LAK on r²SCAN geometries run on InGaZnO₄ (amorphous, quench rate = 3 K/ps), Zn atom (bonded to 4 O; 3.64 Å from the defect) at an O vacancy holding one H (charge -1; as H on metal; the missing O was bonded to 2 In and 1 Zn; nearest metals In at 1.8 Å, In at 1.8 Å, Zn at 2.0 Å, Ga at 3.0 Å and Ga at 3.4 Å) (remark: such values missed their lab check; a learned potential made the glass; metals trap two of the electrons, and in HSE06 such forms are almost never as stable as charge +1) finished: zinc-67 quadrupolar coupling C_Q = 30.7 MHz